First-principles data

## silicon-I, C(i)-C(Si), 0 charge state, S = 1, approximate D2d symmetry
HSE06 results
net spin on all the C atoms: 1.25 electrons
net spin on all the Si atoms: 0.75 electrons

## gaseous Si(GeH3)(OMe)3
PBE0-D3(BJ) results
Si-Ge distance (centre to ligand): 2.366 Å
shortest Si-O distance (centre to ligand): 1.628 Å
longest Si-O distance (centre to ligand): 1.640 Å
intrinsic atomic orbital charge on the central Si: 1.47 e
Bader charge on the central Si: 2.64 e

## clean Ru(0001) surface, inhibitor layer of pivalic acid (bound by tBuCOOH → C5H9O2* + ½ H2), 1.57 nm² periodic slab model
RPBE//r²SCAN+rVV10 results
remark: r2SCAN+rVV10 missed its lab check on layers' densities and losses
reaction energy per added molecule (from 3.8 to 4.4 per nm²): 3.75 eV

## α-alumina (R-3c), v(Al), charge -1, spin 1, about C1 symmetry, nucleus: Al with 6 O at 1.84 to 1.99 Å, 1.87 Å from the atom with the most spin, mean of 2 alike
HSE06 results
quadrupole coupling eQVzz/h of ²⁷Al: -2.12 MHz
field-gradient asymmetry η: 0.42
net spin on the atom (in its Voronoi cell): -0.004 electrons
net s spin on the atom (in its PAW sphere): -0.002 electrons
net p spin on the atom (in its PAW sphere): -0.004 electrons

## hydroxylated monoclinic ZrO2(-111), with 4.5 bridging OH per nm², reaction O-H* + HfCl4 → O-HfCl3* + HCl at a full inhibitor layer of bis(dimethylamino)dimethylsilane (bound by SiMe2(NMe2)2 + H* → SiC4H12N* + C2H7N; 2.3 per nm²), less one molecule per cell,, 1.33 nm² cell
HSE06-D3(BJ)//r²SCAN+rVV10 results
remark: not checked against measurements
transition-state energy (relative to the separated reactants): -2.52 eV
activation barrier (from the adsorbed state): 1.09 eV
shift of the transition-state energy by the inhibitor (inhibited less uninhibited surface, each at its best site): 0.29 eV
reaction energy (from the separated reactants to the adsorbed products): -2.89 eV
reaction energy (from the separated reactants to the separated products): -2.51 eV

## otherwise H-terminated Ge(110), reaction SiH3CH3(g) → SiH3* + CH3* (dissociative adsorption) at two bonded surface atoms (bare Ge and bare Ge), 1.36 nm² simulation cell
r²SCAN+rVV10 results
length of the new Si-Ge bond in the product: 2.39 Å
length of the new C-Ge bond in the product: 1.97 Å

## reaction Ni(Cp)* → Ni(cyclo[CCHCHCHCH])* + H* on Al/Ni-terminated NiAl(110)
harmonic transition-state theory on optB88-vdW//rev-vdW-DF2 results
remark: the same calculation in rev-vdW-DF2 missed its lab check on barriers
log10 of the forward rate constant in s⁻¹ (200 °C): -6.9
log10 of the forward rate constant in s⁻¹ (300 °C): -3.5
log10 of the forward rate constant in s⁻¹ (400 °C): -1.1
log10 of the backward rate constant in s⁻¹ (300 °C, per site at unit coverages): 5.4

## cubic rocksalt (B1) AlN with 50% lutetium substitution on the cation sublattice, fully relaxed Al24Lu24N48 supercell, one special quasi-random structure
r²SCAN+rVV10 results
mean Bader charge of Al: 2.49 e
mean Bader charge of Lu: 1.94 e
mean Bader charge of N: -2.22 e

## bare monoclinic WO3(001) substrate, ordered monolayer of the phosphonic acid C18H39O3P (R-PO(OH)2 → RPO3H* + H*, R = octadecyl, H* on a surface anion), molecular coverage 3.69 nm⁻², 2 per periodic cell
optB88-vdW on rev-vdW-DF2 geometries results
remark: this kind of calculation missed its lab check; such changes were mostly too negative; protons moved, so the layer isn't quite the equation's product
change in work function on coating (the step in the vacuum level, with no band bending): -2.00 eV

## one Ru atom adsorbed on bare NiSi(010) (Pnma, b < a and b < c)
transition-state theory on rev-vdW-DF2 with r²SCAN+rVV10's prefactor results
remark: the same calculation in r2SCAN+rVV10 missed its lab check on barriers; probably depends on the cell's size; the thin slab distorts; the surface is metastable, as it has a lower form
rate per path of hopping in the second easiest direction (25 °C): 1.6e-44 s⁻¹
rate per path of hopping in the second easiest direction (100 °C): 4.1e-33 s⁻¹
rate per path of hopping in the second easiest direction (250 °C): 4.3e-20 s⁻¹
rate per path of hopping in the second easiest direction (400 °C): 7.1e-13 s⁻¹

## amorphous oxide with a metal composition of In:Ga:Zn = 1:2:1, Ga atom (bonded to 4 O; 3.70 Å from the defect) at interstitial H (charge -1; as a hydroxyl; nearest metals Ga at 2.4 Å, Zn at 2.5 Å, Zn at 2.5 Å, In at 2.6 Å and Ga at 2.8 Å)
LAK on r²SCAN geometries results
remark: such values missed their lab check; a learned potential made the glass; metals trap two of the electrons, and in HSE06 such forms are almost never as stable as charge +1
quadrupole coupling C_Q of ⁷¹Ga: -16.0 MHz

## the gas-phase ion-pair formation e⁻ + Zn(NCO) → Zn⁺ + NCO⁻ + e⁻
ωB97M-V//ωB97X-D3(BJ) results
remark: not checked against measurements
thermochemical threshold energy at 0 K: 7.83 eV

## amorphous In-Ga-Zn oxide (In:Ga:Zn = 3:2:1), O atom (bonded to 2 Ga; 2.93 Å from the defect) at an O vacancy holding one H (charge -1; as H on metal; the missing O was bonded to 2 In, 1 Ga and 1 Zn; nearest metals Ga at 2.1 Å, In at 2.1 Å, Zn at 2.4 Å, In at 2.5 Å and In at 3.6 Å)
LAK on r²SCAN geometries results
remark: such values missed their lab check; a learned potential made the glass; metals trap two of the electrons, and in HSE06 such forms are almost never as stable as charge +1; includes a lasting rearrangement of the glass
quadrupole coupling C_Q of ¹⁷O: 4.26 MHz

## a shorted capacitor of wurtzite Al0.67Sc0.33N (0001) between Mo(110) electrodes, 8 cation planes thick, ordered alloy with zigzag chains of the rarer cation, bcc Mo strained to fit the film, abrupt single-domain model, with 1 N added for each outermost cation at its top interface, polarized away from the top interface, planes counted from the interface that the polarization points away from
r²SCAN+rVV10 results
remark: not checked against measurements; an electrode reconstructed
out-of-plane polar cation-anion offset in cation plane 7: 0.47 Å
out-of-plane polar cation-anion offset in cation plane 8: 0.51 Å

## amorphous oxide with a metal composition of In:Ga:Zn = 10:1:1, Ga atom (bonded to 4 O; 2.35 Å from the defect) at interstitial H (charge +1; as a hydroxyl; nearest metals Ga at 2.4 Å, In at 2.6 Å, In at 2.9 Å, In at 3.1 Å and In at 3.3 Å)
LAK on r²SCAN geometries results
remark: such values missed their lab check; a learned potential made the glass; includes a lasting rearrangement of the glass
quadrupole coupling C_Q of ⁷¹Ga: 18.7 MHz

## second transition state in the aqueous cleavage of the Si-Si bond of Si(SiH3)(CH3)(OH)-SiH3 (a cluster model of silicon with carbon) by OH⁻, 3 further explicit waters, etchant at 1 mol/L, associative path; at this point: Si-Si breaks
B3LYP-D4/C-PCM results
Si-Si distance (bond to the leaving group): 2.692 Å
magnitude of the imaginary frequency: 115 cm-1